First-principles data

Pt₃ScMg₂ (P4/mmm)
functional: GGA-PBEsol
lowest zone-center optical phonon frequency (negative if imaginary): 83.38 cm^-1

Ga₃MgSr (I-4m2)
functional: GGA-PBEsol
lowest zone-center optical phonon frequency (negative if imaginary): 87.35 cm^-1